[SevenNet-l3i5 (machine-learned potential)] CrNbCN in R3m, no. 160, neutral chromium-on-niobium antisite defect (Cr(Nb)), 28-atom supercell, referenced to the pure elements: defect formation energy = 0.7 eV
[rMS-RPBEl] SrZnSbF in P4/nmm, neutral Zn interstitial, 32-atom cell, from the pure elements (remark: doubtful: it includes the strain energy of another functional's geometry): defect formation energy = 2.2 eV